Computed values

gaseous AsCl2(NEtMe), name: dichloro(ethylmethylamino)arsine by B2GP-PLYP-D3(BJ)//ωB97X-D3(BJ) (remark: not checked against measurements) => IE_v 9.06 eV, electron affinity E(optimized neutral) − E(optimized anion) 1.29 eV, anion VDE 3.03 eV
gaseous HfMe3⁺, singlet, cation of: trimethylhafnium by ωB97X-D3(BJ) => Hirshfeld charge on Hf 1.13 e, charge per CH3 ligand (Hirshfeld) -0.05 e
c-boron monoarsenide, arsenic–boron divacancy (V_As–V_B), lowest-energy configuration for each charge state by r2SCAN (remark: not checked against measurements) => min eig(Pij), elastic dipole tensor, q = +1, EF − E_VBM = 0 (positive for expansion) -0.4 eV, intermediate principal value of the elastic dipole tensor (positive = expansive) for charge state +1, Fermi level at the VBM -0.4 eV, largest eigenvalue of the defect force-dipole tensor at charge +1, with the Fermi level at the valence band edge (positive when the defect expands the lattice) 3.5 eV
clean Si0.25Ge0.75(001)-2×1, reaction BH3(g) → BH2* + H* (dissociative adsorption) at the two atoms of one dimer (bare Si and bare Si), 2.51 nm² cell by r2SCAN+rVV10 (remark: not checked against measurements; one random arrangement of the alloy) => binding energy before reaction (negative if bound) -2.17 eV, overall reaction energy, from the separated reactants to the product -2.11 eV
bare ruthenium(0001), reaction AlEt3 → AlEt2* + Et* (AlEt3 = triethylaluminium) at a full inhibitor layer of aniline (bound by aniline → C6H6N* + ½ H2; 1.9 per nm²), 1.57 nm² periodic slab model by rev-vdW-DF2//r2SCAN+rVV10 (remark: not checked against measurements; from a constrained structure, not a true saddle) => ΔETS (vs. separated reactants) -0.92 eV, activation barrier from the adsorbed state 0.66 eV
rutile SnO2 (space group P42/mnm), V on Sn's site, charge +1, no free-carrier scattering, averaged over directions by r2SCAN + T-matrix and Boltzmann transport (remark: this method missed its lab check on dopants that give free carriers; the defect's scattering is probably a little low; the change in the bonds probably reaches beyond the atoms calculated) => defect density required to reduce the lattice thermal conductivity by 10% at room temperature 3.3e+19 per cm³, defect density required to reduce the lattice thermal conductivity by 50% at room temperature 5.1e+20 per cm³
*MoOCl4 + *Si → *MoOCl3 + *SiCl on Mo(321) by harmonic transition-state theory on rev-vdW-DF2 (remark: this method missed its lab check on barriers; close to its periodic image, so may depend on the cell's size; only an estimate, as no saddle converged; further bonds break past the saddle) => log10 of the forward rate constant in s⁻¹ at 200 °C, per site at unit coverages 9.8, log10 of the forward rate constant in s⁻¹ at 300 °C, per site at unit coverages 10.2, log10 of the forward rate constant in s⁻¹ at 400 °C, per site at unit coverages 10.6, log10(k_rev/s⁻¹) at 300 °C, per site at unit coverages 7.4
one N atom replacing one O atom in amorphous In-Ga-Zn oxide (In:Ga:Zn atomic ratio 1:4:1), at an O site with original Ga–O bond lengths of 1.80, 1.81 and 2.03 Å by r2SCAN (remark: a learned potential made the glass; not checked against measurements, and a related check on crystals missed; a single hole may be bound too weakly; one site in one model; includes a lasting rearrangement of the glass) => effective correlation energy U_eff 0.37 eV
overlayer of Ta atoms on ε-TaN(10-11) (N termination), periodic surface cell of 1.12 square nanometres by rev-vdW-DF2 (remark: not checked against measurements) => mean formation energy per adsorbate under Ta-rich conditions (μ_Ta of the bulk solid) at 0.9 nm⁻² 1.59 eV, mean formation energy per adsorbate under Ta-rich conditions (μ_Ta of the bulk solid) at 14.3 nm⁻² 0.45 eV
Pd (space group Fm-3m), S trapped at a vacancy by PBEsol on rescaled r2SCAN geometries (remark: not checked against measurements; run without spin, though r2SCAN would give the crystal moments) => log10 of the vacancy-to-host-atom ratio at which half of the sulfur is trapped at 100 °C -25.3, log10 of the vacancy-to-host-atom ratio at which half of the sulfur is trapped at 400 °C -14.8, log10 of the vacancy-to-host-atom ratio at which half of the sulfur is trapped at 800 °C -10.0
tetragonal Pd5CdAs (space group P4/mmm), geometry optimized at the r²SCAN level by HSE06 + Boltzmann transport with a constant relaxation time (remark: the same calculation in r2SCAN missed its lab check on Hall coefficients for a constant mean free path; a component's sign depends on the scattering that is assumed) => low-field ordinary Hall constant at 295 K for a field applied along the a direction (positive if hole-like) 1.58 ×10⁻¹⁰ m³/C, low-field ordinary RH (295 K, H ∥ c) -1.17 ×10⁻¹⁰ m³/C, directional mean of the ordinary Hall coefficient for ωcτ ≪ 1 at 295 K (RH < 0 for electrons) 0.662 ×10⁻¹⁰ m³/C
antiparallel bilayer of HfSe2 on ZrSe2 in AbC CbA stacking, stacking written from the bottom layer up, anion sites capitalized, lattice mismatch fully accommodated by strain by optB86b-vdW (remark: not checked against measurements) => potential step (top vacuum minus bottom vacuum) 51.2 mV
OH⁻ formation from CoCl(OH) by gas-phase DEA with loss of neutral CoCl by ωB97M-V//ωB97X-D3(BJ) (remark: not checked against measurements) => thermochemical threshold at 0 K 2.34 eV
clean a-InGaZnO4 slab, F atom (bonded to Xe, and to Ga of the surface) of intact adsorbed XeF2, at a coverage of 0.86/nm² by r2SCAN+rVV10 (remark: one small patch, and a learned potential made the glass; at best metastable, as a reacted form is lower) => F–Xe bond length 2.04 Å, bond length between adsorbate F and surface Ga 2.13 Å, perpendicular height above the outermost heavy atom of the adsorbate-free substrate -0.5 Å
wurtzite AlN with Zn on 8.33% of the cation sites and Hf on 8.33% of the cation sites, (0001) film at -2% biaxial strain, one quasi-random Al40Zn4Hf4N48 cell by PBEsol (remark: the same calculation in r2SCAN+rVV10 missed its lab check) => ε∞ perpendicular to c 5.00, electronic dielectric constant along [0001] 5.37
surface step CH3C(ads) → CH3(ads) + C(ads) on C54-phase TiSi2(111) with Si termination by rev-vdW-DF2 => length of the breaking C-C bond at the TS 2.06 Å, rigid-slab imaginary frequency at the first-order saddle point, given as a positive number 477 cm-1, net Bader charge of the adsorbate at the transition state -2.15 e, zero-point energy correction to the forward activation energy -0.07 eV
pair of neutral Na and K atoms in vacuum, spin treatment: unrestricted, state: lowest found by scalar-relativistic r2SCAN => number of excess majority-spin electrons at a distance of 2.8 Å 0.00
an O vacancy near the interface of amorphous Al2O3 on amorphous InGa3Zn2O8, 4.2 Å into the amorphous Al2O3 from interface 1, at a site bonded to 4 Al, Fermi level at the VBM of amorphous InGa3Zn2O8, against O2 molecules by HISS (remark: one site in one model; not checked against measurements) => formation energy, charge state +1 3.12 eV, formation energy, charge state 0 7.09 eV
gaseous AlMe2(OH2), name: aquadimethylaluminium by ωB97X-D3(BJ) => center–ligand internuclear distance R(Al–C) 1.984 Å, r(Al-O) 2.089 Å, carbon–aluminum–carbon angle 118 °, θ_min(C–Al–O) 94 °, maximum bond angle θ(C-Al-O) 100 °
single interstitial Zr atom in a-Ta4N5, seeded in the largest open-volume sites and relaxed, site-averaged by r2SCAN (remark: this method missed its lab check; a learned potential made the glass; other atoms move most in some hops; the glass settled further at some sites; some hops end in hardly any well; single hops understate the barrier to diffusion) => minimum migration energy for one hop 2.00 eV, saddle-point energy of the lowest-barrier hop relative to bulk Zr 0.76 eV
gaseous AlMe(nBu), name: butyl(methyl)aluminium by ωB97M-V//ωB97X-D3(BJ) => adiabatic ionisation energy 5.47 eV
initially bare Ge(100), with buckled dimers (p(2×2)), after adsorbing 9.4 Br per nm², 1.28 nm² cell by r2SCAN+rVV10 (remark: a rebuilt layer, which a real surface needn't reach; this method missed its lab check on level shifts) => surface-modification-induced change in vacuum level relative to the electrostatic potential at the slab center 1.20 eV
polar orthorhombic (Pca21) ZrO2 with Te on 3.12% of the cation sites, stress-free, one quasi-random Zr31TeO64 cell, single domain, axis 1 the long one and 3 along the polarization as counted from fluorite by LDA (remark: not checked against measurements) => elastic modulus C44 87 GPa, elastic modulus C55 94 GPa, elastic modulus C66 127 GPa
one H atom on free-standing monolayer h-BN with a four-atom hole (one N and its three neighbours) whose 6 rim atoms are replaced by O, position: landing site by rev-vdW-DF2 on r2SCAN+rVV10 geometries => total magnetic moment 1 Bohr magnetons